{"formula": "Na2TaNbO6", "sg": "P4/mmm", "case": "-3% biaxial strain in the (001) plane", "xc": "GGA-PBE", "calculated energy band gap [eV]": 1.78}
{"formula": "Nb2Mo3", "sg": "No. 12", "case": "+2% uniaxial strain along [100]", "xc": "optB86b-vdW", "calculated energy band gap [eV]": 0.00}
{"formula": "CsCdF3", "sg": "Pm-3m", "xc": "LDA", "calculated energy band gap [eV]": 3.13}
{"formula": "ordered Zr0.5Ti0.5Te2", "case": "two-dimensional crystal", "xc": "WC", "calculated energy band gap [eV]": 0.00}